Computed values

amorphous Hf59Zr29Ta7Si5 oxide / r²SCAN with HSE06's shift (remark: a learned potential made the glass) / calculated Tauc bandgap Eg 5.17 eV / n (λ = 633 nm) 2.096
amorphous Se42Te28Ge21As9 / r²SCAN (remark: a learned potential made the glass) / DC dielectric constant 12.0
amorphous Si61Mg39 oxynitride with 33% N / HSE06 (remark: a learned potential made the glass) / calculated Eg including tail states 4.34 eV
amorphous SnO2-In2O3-MgO (22.7 mol% In2O3 and 11 mol% MgO, balance SnO2) / r²SCAN with HSE06's shift (remark: a learned potential made the glass) / n (λ = 633 nm) 2.087
amorphous Si54Ca46 oxide / r²SCAN with HSE06's shift (remark: a learned potential made the glass) / calculated Tauc bandgap Eg 6.41 eV / n (λ = 633 nm) 1.626
amorphous Ta58Pb31Al11 oxide / r²SCAN (remark: a learned potential made the glass) / DC dielectric constant 17.5
amorphous In2O3-GeO2-Ga2O3 (46.2 mol% GeO2 and 3.8 mol% Ga2O3, balance In2O3) / r²SCAN with HSE06's shift (remark: a learned potential made the glass) / n (λ = 633 nm) 2.011
amorphous MgO-doped La2O3 (23 mol% MgO) / r²SCAN with HSE06's shift (remark: a learned potential made the glass) / calculated Tauc bandgap Eg 4.91 eV / n (λ = 633 nm) 2.083
amorphous SiO2-MgO-Al2O3 (31.2 mol% MgO and 7.5 mol% Al2O3, balance SiO2) / a learned potential / ρ 2.505 g cm⁻³ / atomic density (N) 75.03 atoms/nm³ / mean cation coordination number 4.234
amorphous Bi2O3-Nb2O5-TiO2 (22 mol% Nb2O5 and 16.5 mol% TiO2, balance Bi2O3) / r²SCAN+rVV10 (remark: a learned potential made the glass) / ρ 7.266 g cm⁻³ / modulus of elasticity in tension 50.5 GPa / mean cation coordination number 5.38 / mean bond distance 2.181 angstrom / formation energy per atom -1.99 eV per atom
amorphous SiO2-Al2O3-TiO2 (21.2 mol% Al2O3 and 7.3 mol% TiO2, balance SiO2) / r²SCAN (remark: a learned potential made the glass) / formation energy per atom -2.974 eV per atom
amorphous Si29Sr27B24Ti20 oxide / r²SCAN (remark: a learned potential made the glass) / DC dielectric constant 9.09